{"compound": "Al(CH3CH(CH2)CH3)2 adsorbed on Al-terminated γ-TiAl(110)", "method": "r2SCAN+rVV10//rev-vdW-DF2", "remark": "the same calculation in rev-vdW-DF2 missed its lab check; some starts fell apart, so it may be short-lived; the slab's lower magnetic state isn't used", "formation energy (against Al(s), CH4(g) and H2(g)) [eV]": 4.50}
{"compound": "Ir(CH3C(O)CC(CH3)O)(cod) adsorbed on Ir(111)", "system": "cod: 1,5-cyclooctadiene", "method": "r2SCAN+rVV10//rev-vdW-DF2", "remark": "the same calculation in rev-vdW-DF2 missed its lab check", "formation energy (against Ir(s), CH4(g), H2O(g) and H2(g)) [eV]": 12.17}
{"compound": "vacant N site near the junction of Si3N4 with the (001) surface of Si", "system": "2.3 Å into a-Si3N4 from interface 2, 3 Si neighbors, EF = E_VBM(Si), N2 molecule reference", "method": "HSE06", "remark": "one site in one model; probably a metastable form; not checked against measurements", "formation energy (charge 0) [eV]": 3.93}
{"compound": "chlorine incorporated in place of oxygen in an amorphous In-Zn-O network (In-to-Zn ratio of 5 to 1)", "system": "O site, d(In–O) = 2.04, 2.07, 2.11 Å in the defect-free cell, EF = E_CBM, chemical potentials from ½Cl2 and ½O2", "method": "r2SCAN", "remark": "a learned potential made the glass; not checked against measurements; one site in one model; in a larger cell the conduction band may take its electrons", "formation energy (charge -1) [eV]": 4.61}
{"compound": "MoO(HCl)NCl3(ads) on β-Mo2N(001) (Mo/N-term.)", "method": "optB88-vdW//rev-vdW-DF2", "remark": "the same calculation in rev-vdW-DF2 missed its lab check; some starts fell apart, so it may be short-lived", "formation energy (against Mo(s), HCl(g), NH3(g), H2O(g) and H2(g)) [eV]": -5.91}
{"compound": "CHC(O)CHCC(C)CC adsorbed on the Ru (10-11) facet", "method": "rev-vdW-DF2", "remark": "this method missed its lab check", "formation energy (against CH4(g), H2O(g) and H2(g)) [eV]": 9.07}
{"compound": "model 2 of the a-SiO2/a-InGaZnO4 interface with a nearby oxygen vacancy", "system": "with the Fermi level at the a-InGaZnO4 VBM and O2 molecules as reference state, 5.2 Å into a-InGaZnO4 from interface 1, bonds to 1 gallium, 1 indium and 2 zinc", "method": "HSE06", "remark": "one site in one model; not checked against measurements", "formation energy (charge 0) [eV]": 3.58}
{"compound": "oxygen interstitial defect in a-Ga-Zn-O, Ga/Zn = 2/1", "system": "Fermi level at the CBM, chemical potential set by ½O2, site forming a peroxide-type O–O dimer in the 0 charge state, one atom with bond lengths of 1.90 Å to Ga and 2.15 and 2.31 Å to Zn, the other 2.01 and 2.04 Å to Zn", "method": "r2SCAN", "remark": "a learned potential made the glass; not checked against measurements, and a related check on crystals missed; a single hole may be bound too weakly; one site in one model", "formation energy (charge -1) [eV]": -0.62}
{"compound": "CoCp adsorbed on Co/Si-terminated CoSi(100)", "method": "RPBE//rev-vdW-DF2", "remark": "the same calculation in rev-vdW-DF2 missed its lab check", "formation energy (against Co(s), CH4(g) and H2(g)) [eV]": 5.71}
{"compound": "SiN(C(CH3)(NCH3))(CH3) adsorbed on Ru/Si-terminated CsCl-type RuSi(110)", "method": "RPBE//rev-vdW-DF2", "remark": "the same calculation in rev-vdW-DF2 missed its lab check", "formation energy (against CH4(g), NH3(g), SiH4(g) and H2(g)) [eV]": 5.13}
{"compound": "oxygen interstitial defect in a-In-Ga-O, In/Ga = 1/5", "system": "at a site where it rests at charge 0 as a peroxide ion, with O bonded to Ga at 1.85 Å, Ga at 2.34 Å, and O bonded to Ga at 1.96 Å, In at 2.18 Å, Fermi level at the conduction band minimum, against ½O2", "method": "DD-PBE0", "remark": "a learned potential made the glass; not checked against measurements, and a related check on crystals missed; one site in one model", "formation energy (charge 0) [eV]": 1.11}
{"compound": "H2O/2OH defect from one additional water molecule in amorphous In-Ga-Zn-O (cation composition 1:2:1)", "system": "at a site beside a void where it rests at charge 0 as two hydroxyls, with O bonded to Ga at 1.88 Å, In at 2.18 Å, and O bonded to Ga at 1.90 Å, In at 2.33 Å, Fermi level at the conduction band minimum, against water vapour", "method": "r2SCAN", "remark": "a learned potential made the glass; not checked against measurements, and a related check on crystals missed; without dispersion; one site in one model", "formation energy (charge 0) [eV]": -1.27}
{"compound": "fluorine incorporated in place of oxygen in an amorphous In-Zn-O network (In-to-Zn ratio of 1 to 5)", "system": "fourfold oxygen site, Zn–O bonds of 1.95, 1.96, 1.96 and 2.01 Å before substitution, εF at the CBM, ½F2 and ½O2 as references", "method": "HISS", "remark": "a learned potential made the glass; not checked against measurements; one site in one model; includes a lasting rearrangement of the glass", "formation energy (charge -1) [eV]": 1.81}
{"compound": "V_Si near the interface of Si0.5Ge0.5 grown pseudomorphically on Si(001)", "system": "0.7 Å into the Si from interface 1, at a site bonded to 1 Ge + 3 Si, Fermi level at the VBM of Si0.5Ge0.5, against Si", "method": "HISS", "remark": "one site in one model; a nearby site is lower; a lower state of another sort isn't counted; not checked against measurements", "formation energy (charge 0) [eV]": 4.47}
{"compound": "Si vacancy near the interface of SiO2 on 4H-SiC(11-20)", "system": "0.7 Å into the 4H-SiC from interface 2, at a site bonded to 3 C + 1 O, Fermi level at the VBM of 4H-SiC, against Si", "method": "HISS", "remark": "one site in one model; the defect moves or rebonds away from this site; includes a wider rearrangement of the stack; not checked against measurements", "formation energy (charge +1) [eV]": 1.55}
{"compound": "Ti(HBr)(NH2)Br on N/Ti-terminated TiN(100)", "method": "RPBE//rev-vdW-DF2", "remark": "the same calculation in rev-vdW-DF2 missed its lab check; some starts fell apart, so it may be short-lived", "formation energy (against Ti(s), HBr(g), NH3(g) and H2(g)) [eV]": -1.92}
{"compound": "SiH2 adsorbed on Co(0001)", "method": "RPBE//rev-vdW-DF2", "remark": "the same calculation in rev-vdW-DF2 missed its lab check", "formation energy (against SiH4(g) and H2(g)) [eV]": -0.71}
{"compound": "Mo(CH3)Cl3 adsorbed on Mo(110)", "method": "r2SCAN+rVV10//rev-vdW-DF2", "remark": "the same calculation in rev-vdW-DF2 missed its lab check; a bond is so stretched that an adsorbate may be little more than its pieces", "formation energy (against Mo(s), CH4(g), HCl(g) and H2(g)) [eV]": -4.65}
{"compound": "CHC(ads) on (Ni,Si)-terminated NiSi(111) (Si precoverage = 10.4 atoms/nm²)", "system": "lateral cell area: 1.16 nm²", "method": "optB88-vdW//rev-vdW-DF2", "remark": "the same calculation in rev-vdW-DF2 missed its lab check on clean surfaces", "formation energy (against CH4(g) and H2(g)) [eV]": 2.79, "change in adsorption energy from the clean surface (positive if weaker) [eV]": -0.23}
{"compound": "Al(C2H5)Br adsorbed on Al-terminated Al3Ta(110)", "method": "r2SCAN+rVV10//rev-vdW-DF2", "remark": "the same calculation in rev-vdW-DF2 missed its lab check", "formation energy (against Al(s), HBr(g), CH4(g) and H2(g)) [eV]": -0.74}
{"compound": "interstitial F in amorphous In-Ga-Zn oxide (In:Ga:Zn = 1:1:2)", "system": "at a site where it rests at charge -1 as a fluoride ion, with F bonded to In at 2.15 Å, In at 2.19 Å, Zn at 2.20 Å, In at 2.28 Å, Fermi level at the conduction band minimum, against ½F2", "method": "HSE06", "remark": "a learned potential made the glass; not checked against measurements; one site in one model", "formation energy (charge -1) [eV]": -2.55}
{"compound": "Al(iPr-amd) adsorbed on Cu(111)", "system": "iPr-amd: N,N'-diisopropylacetamidinate", "method": "optB88-vdW//rev-vdW-DF2", "remark": "the same calculation in rev-vdW-DF2 missed its lab check", "formation energy (against Al(s), CH4(g), NH3(g) and H2(g)) [eV]": 4.11}
{"compound": "SiF(ads) on Si-terminated TiSi2(111), C54 phase", "method": "RPBE//rev-vdW-DF2", "remark": "the same calculation in rev-vdW-DF2 missed its lab check", "formation energy (against HF(g), SiH4(g) and H2(g)) [eV]": -0.70}
{"compound": "ring-C6 adsorbed on Al-terminated RuAl(100)", "system": "ring-C6: a ring of bare carbon atoms", "method": "rev-vdW-DF2", "remark": "this method missed its lab check", "formation energy (against CH4(g) and H2(g)) [eV]": 13.06}